Simulation summary

- cyclo[CH(SiH3)CHCHCHCH] species on mixed Ni/Si-terminated NiSi(010) (indexed in the b < a < c cell): rev-vdW-DF2 shortest interfacial Si–Ni bond, adsorbate Si to surface Ni 2.31 Å, shortest interfacial H–Ni bond, adsorbate H to surface Ni 1.58 Å, shortest interfacial C–Si bond, adsorbate C to surface Si 1.93 Å, shortest interfacial C–Ni bond, adsorbate C to surface Ni 2.15 Å, longest intra-adsorbate Si-H bond length 1.72 Å, length of the Si–C bond in the adsorbed state 1.91 Å
- SiH3CH3 adsorbate on delta-Ni2Si(100) indexed with b < a < c, Ni termination, precovered with CO at 5.7 nm⁻², periodic surface cell of 1.05 square nanometres: rev-vdW-DF2 (remark: the layer rearranges into a higher form than its reference, and a lower one may exist) shortest interfacial Si–Ni bond, adsorbate Si to surface Ni 2.29 Å, shortest interfacial H–Ni bond, adsorbate H to surface Ni 1.56 Å, longest intra-adsorbate C-H bond length 1.10 Å, length of the C–Si bond in the adsorbed state 1.87 Å, longest intra-adsorbate Si-H bond length 1.77 Å